Calculated properties

| Formula | System | Theory | Remark | Initial-state O 1s core-level shift (CLS) from the mean O binding energy in the defect-free film [eV] | Defect-induced initial-state shift in the O 1s binding energy of the same atom [eV] |
|---|---|---|---|---|---|
| a-In-Zn-O (cation ratio In:Zn = 1:3) | O atom (bonded to 2 In and 2 Zn; 2.80 Å from the defect) at an O vacancy (charge +2; the missing O was bonded to 4 Zn; nearest metals Zn at 2.4 Å, Zn at 2.5 Å, Zn at 2.6 Å, Zn at 2.6 Å and Zn at 3.3 Å) | r²SCAN | not checked against measurements; a learned potential made the glass; includes a lasting rearrangement of the glass; without the cell's charged background, about 0.2 eV higher per unit of positive charge; with the core hole its sign may differ | 0.01 | 0.22 |
| InGaZnO₄ (amorphous) | O atom (bonded to 1 In, 1 Ga and 1 Zn; 2.99 Å from the defect) at interstitial H (charge -1; as a hydroxyl; nearest metals Zn at 2.2 Å, Zn at 2.4 Å, In at 2.8 Å, Ga at 2.9 Å and Zn at 3.1 Å) | r²SCAN | not checked against measurements; a learned potential made the glass; metals trap two of the electrons, and in HSE06 such forms are almost never as stable as charge +1; includes a lasting rearrangement of the glass; without the cell's charged background, about 0.2 eV higher per unit of positive charge; with the core hole its sign may differ | -0.28 | -0.12 |
| a-In–Ga–Zn–O with cation ratio In:Ga:Zn = 1:1:2 | O atom (bonded to 2 Ga and 1 Zn; 3.07 Å from the defect) at interstitial H (charge -1; as H on metal; nearest metals Zn at 1.7 Å, In at 2.1 Å, Zn at 2.3 Å, Ga at 2.6 Å and In at 3.2 Å) | r²SCAN | not checked against measurements; a learned potential made the glass; usually not the lowest form at this charge; without the cell's charged background, about 0.2 eV higher per unit of positive charge; with the core hole its sign may differ | 0.06 | -0.12 |
| a-In–Ga–Zn–O with cation ratio In:Ga:Zn = 1:3:2 | O atom (bonded to 2 In and 1 Ga; 3.43 Å from the defect) at an O vacancy holding two H (charge +2; as one H on metal and a hydroxyl; the missing O was bonded to 2 Ga and 1 Zn; nearest metals Ga at 1.7 Å, Zn at 1.9 Å, Ga at 2.5 Å, Ga at 3.1 Å and In at 3.5 Å) | r²SCAN | not checked against measurements; a learned potential made the glass; without the cell's charged background, about 0.2 eV higher per unit of positive charge; with the core hole its sign may differ | -0.19 | 0.25 |